Formula, System, Theory, Remark, Core-level C 1s binding-energy shift (relative to C bonded to 3 H and C in gaseous Ta(OEt)5) [eV]
α-cristobalite SiO2(101) with 4.9 single silanols per nm², "C atom (bonded to 3 H and C; one of 5 alike) of intact adsorbed Ta(OEt)5, coverage 0.61 per nm²", PBEsol ΔSCF on r2SCAN+rVV10 geometries, not checked against measurements, -0.34